DFT results

Formula  Space group  Case  Method  Remark  Marcus barrier for hole capture in charge state -2 [eV]
IGZO (InGaZnO$_4$)  P2/m, no. 10  O self-interstitial, ordered cation arrangement, net magnetization 1 μB (q = -1), 0 μB (q = -2)  DD-r2SCAN  one charge is never the lowest (negative U); other motions may carry the capture; such barriers missed their lab check, and real ones can be far lower  0.23